Simulation summary

r2SCAN+rVV10 predicts that F4Pd [Cmce] has a resistivity times mean free path along worst axis of 237 ×10⁻¹⁶ Ω m².
r²SCAN gives Ir3Ti4W [I4/mmm] a resistivity times mean free path along worst axis of 25.7 ×10⁻¹⁶ Ω m².
r²SCAN predicts that IrRh4Sn3Sr2 [P-4m2] has a resistivity times mean free path along worst axis of 27.3 ×10⁻¹⁶ Ω m².
r²SCAN predicts that Au2Ba3Pd3 [Cmcm] has a resistivity times mean free path along worst axis of 54.2 ×10⁻¹⁶ Ω m².